Calculated properties

orthorhombic calcium zirconium trioxide [Pnma], ε_biax = +2.4% in the (010) plane, all other strains zero | DFT-HSE06 (remark: doubtful: two programs disagree under PBEsol) | strain energy per atom 17.13 meV per atom
CuCo [Pmma] | SevenNet-l3i5 (machine-learned potential) | formation energy from the elements 0.12 eV per atom
Fe2CoPd [I4/mmm] | EAM (force field) | Hill-averaged shear modulus G_H 46.74 GPa | isotropic Young's modulus in the Voigt–Reuss–Hill (VRH) scheme 127.7 GPa | stiffness matrix element C11 183.0 GPa | stiffness matrix element C12 147.1 GPa | stiffness matrix element C13 143.5 GPa | stiffness matrix element C33 189.4 GPa
NdMgPO [R-3m] | DFT-HSE06 | highest spin moment of any atom 2.822 μ_B
KSe3 [C2] | DFT-PBEsol | average volume per atom 31.6 A^3/atom
CdSnBe2Te4 [C2] | PET-MAD-S 1.6 (machine-learned potential) | lowest zone-center optical phonon frequency (negative if imaginary) 32.95 1/cm
SrMg2Au2Al2 [R-3m] | PET-MAD-S 1.6 (machine-learned potential) (remark: without LO-TO splitting) | ω_max(Γ) 307 1/cm
NiAu2InBi [P3m1] | HISS | electronic DOS in a window of about ±0.2 eV centered on the Fermi energy 0.335 states/eV per atom